First-principles data

When an O atom (bonded to 2 In and 2 Zn; 3.61 Å from the defect) at an O vacancy with one H 4.0 Å away (charge +1; as H on metal; the missing O was bonded to 1 In and 2 Zn; the metals nearest to the vacant site are Zn at 1.8 Å, In at 2.2 Å, Zn at 2.3 Å, In at 2.8 Å and Ga at 3.1 Å) in amorphous phase of InGaZnO4 (270 K/ps quench) is calculated with LAK on r2SCAN geometries (remark: such values missed their lab check; a learned potential made the glass; includes a lasting rearrangement of the glass; the sign means little, as η is near 1), the ¹⁷O QCC (C_Q) is 4.00 MHz.
We ran HSE06-D3(BJ)//r2SCAN+rVV10 on the reaction Ge2H5* + H* → GeH2* + GeH4(g) (elimination from an adsorbed fragment; the group's GeH3 leaves with the other site's H, and its Ge atom bonds to that site) at the two atoms of one dimer (Si-Ge2H5 and Si-H) on Si(001) 2x1 (rest of the surface covered with H) (2.36 nm² cell) (remark: its k-points omit Γ, so the gap may be too wide) and found that its computed band gap of the thin slab before the reaction step (surface states included) is 2.40 eV, its position of the slab's highest filled level on the vacuum scale prior to the reaction step is -5.61 eV and its vacuum-aligned lowest empty level of the slab before the surface reaction is -3.21 eV.
We ran HSE06 on r2SCAN+rVV10 geometries on orthorhombic Pca2_1 HfO2 with Gd and Si on 12.5% and 6.25% of the cation sites and compensating V_O on 3.12% of the O sites (stress-free, one quasi-random Hf26Gd4Si2O62 cell, lowest unconstrained path found for polarization reversal in 32 formula units) (remark: not checked against measurements; the polar phase is strongly distorted; the path passes a structure below both polar states) and found that its ferroelectric switching barrier is 21.0 meV per formula unit.
When the H3O⁺-assisted cleavage of the Si–N bond of Si(NH2)(OH)2-NHSiH3 (a Si3N4 model cluster) by H3PO4 in water (3 further explicit waters, etchant at 1 mol/L, its parts already together, associative path) is calculated with ωB97M-V/SMD//B3LYP-D4 (remark: this method missed its lab check; probably overstates the barrier, as another protonated group would leave first; ωB97M-V's Si-N barriers are far below those from measured etch rates), the in vacuo electronic energy contribution to the free energy of activation at 25 °C is 122.1 kJ mol⁻¹, the continuum solvation contribution to ΔG‡ at 25 °C is -98.1 kJ mol⁻¹, the ZPE part of the Gibbs barrier (25 °C) is -7.5 kJ mol⁻¹, the thermal enthalpy contribution to the Gibbs free energy of activation at 25 °C is -0.8 kJ mol⁻¹ and the contribution of the entropy of activation to ΔG‡ at 25 °C (−TΔS‡) is 2.0 kJ mol⁻¹.
When the band of the symmetric Ru-Al stretch of Al bonded to eight Al and Ru (mixed with the motion of the slab's own bonds; one mode per cell) at the reacting site after the step RuCp2 → Ru(C5H5)* + C5H5* on pristine Al(111) slab (1.1 nm² cell) is calculated with rev-vdW-DF2 (remark: not checked against measurements; the product may have lower forms; less sure, as it couples to atoms that were held), the IR band intensity per simulation cell (electric field along the surface normal) is 0.1 km/mol.
When the reaction AlH3(N(CH3)3)* → AlH3* + N(CH3)3* on Al-terminated RuAl(100) precovered with 1.9 chd per nm² (1.61 nm² cell, chd: 1,3-cyclohexadiene) is calculated with r2SCAN+rVV10//rev-vdW-DF2 (remark: the same calculation in rev-vdW-DF2 missed its lab check on clean surfaces' barriers; only an estimate, as no saddle converged), the reaction barrier measured from the adsorbed reactant is 1.19 eV and the E_a,app (from the gas-phase reactant) is -1.33 eV.
When a surface O atom (bonded to H and Zr, and to C of the adsorbate; 0.4 Å above the adsorbate-free surface's top heavy atom) beside intact adsorbed benzaldehyde on hydroxylated monoclinic ZrO2(-111) surface (4.5 bridging OH/nm²) (coverage 0.75 per nm²) is calculated with r2SCAN on r2SCAN+rVV10 geometries (remark: a bond of the surface opens), the ground-state q_Bader(O) is -1.21 e and the final-state partial charge on O from Bader analysis, including the charge of the core hole is -0.79 e.
When one Pb atom on free-standing monolayer 1H-WSe2 with a vacancy of one W and all its six Se neighbours (where it lands) is calculated with r2SCAN+rVV10, the Bader charge of Pb is -0.14 e, the site-projected moment of Pb (Hirshfeld scheme) is 0.02 μ_B, the M_tot is 2 μ_B and the r_min(Pb–W) is 3.09 Å.
When a lead dopant on a hafnium site in monoclinic HfO2 in P2_1/c (charge +1, spin 1/2, about C1 symmetry, nucleus: O with 3 Hf at 2.04 to 2.16 Å, 2.66 Å from the atom with the most spin) is calculated with DFT-HSE06 (remark: the sign means little, as η is near 1), the ¹⁷O NQCC is 1.01 MHz and the asymmetry parameter η is 0.92.
We ran r2SCAN ΔSCF on an Al atom (bonded to 11 Ti at 2.81 to 2.97 Å; 3.1 Å from the defect's centre; 4.1 Å into the electrode from the electrode's other outer plane) at a Ti vacancy (4.1 Å into the electrode from the electrode's outer plane) in a stack of monoclinic HfO2(001) film with Ti3AlC(001) top and bottom electrodes (remark: atoms' shifts narrowly missed their lab check; one small model of the interface; the stack's own moments are left out) and found that its Al 2p CEBE (zero at E_F, scale calibrated to one measured line) is 71.90 eV.
When one impact of a neutral 5 eV Cl atom on pristine copper (111) surface (incident along the normal, on a line that passes 0.71 Å from Cu at the top and 1.90 Å from Cu at the top, slab at 0 K, at the moment of the greatest force on the projectile) is calculated with PBEsol on r2SCAN geometries (remark: not checked against measurements; one trajectory, not a mean), the E_pot relative to the resting slab plus the isolated projectile is 1.04 eV.
We ran DFT-r2SCAN on an O atom (bonded to 2 Ga and 1 Zn; to 1 In, 2 Ga and 1 Zn without the defect; 1.68 Å from the defect) at interstitial H (charge +1; as a hydroxyl; nearest metals Ga at 2.4 Å, Ga at 2.6 Å, Ga at 2.6 Å, In at 2.6 Å and In at 2.9 Å) in amorphous In-Ga-Zn oxide (In:Ga:Zn = 3:2:1) (remark: not checked against measurements; a learned potential made the glass; without the cell's charged background, about 0.2 eV higher per unit of positive charge; with the core hole its sign may differ) and found that its initial-state chemical shift of the O 1s binding energy from its mean in the defect-free film is 0.27 eV and its O 1s binding energy shift in the initial-state approximation, relative to the same atom without the defect is 0.18 eV.
We ran r2SCAN+rVV10 on the band of the O-H stretch of OH bonded to Si (2 modes per cell) at the reacting site after the step O-H* + O-HfBr3* → (O)2HfBr2* + HBr (earlier: HfBr4 binds at O-H and loses Br as HBr) on amorphous SiO2 with a surface OH density of 4.1 nm⁻² (1.5 nm² cell) (remark: not checked against measurements; one small patch, and a learned potential made the glass; the product may have lower forms) and found that its IR band intensity per simulation cell (electric field along the surface normal) is 32 km/mol.
When a defect pair of hydrogen in an interstitial position and an oxygen monovacancy in θ-Al2O3 (charge 0, spin 1/2, on the O site with 3 Al at a mean 1.79 Å, about Cs symmetry, nucleus: O with 3 Al at 1.76 to 1.87 Å, 3.07 Å from the atom with the most spin) is calculated with DFT-HSE06 (remark: this charge is never the stable one), the local p-channel spin population (PAW-sphere projection) is 0.009 electrons.
When diffusion of interstitial helium in TiSi in Pnma is calculated with PBEsol on rescaled r2SCAN geometries (remark: not checked against measurements), the diffusion barrier along [010] without ZPE correction is 0.33 eV and the migration energy E_m along [010] including r2SCAN ZPE is 0.34 eV.
When Y-doped polar orthorhombic Hf0.25Zr0.75O2 (Pca2₁) with Y on 6.25% of cation sites and charge-compensating vacancies on 1.56% of O sites (stress-free, one quasi-random Zr23Hf7Y2O63 cell) is calculated with DFT-PBEsol (remark: not checked against measurements), the isotropic aggregate bulk modulus, (K_V + K_R)/2 is 205 GPa and the shear modulus (Voigt–Reuss–Hill average) is 97 GPa.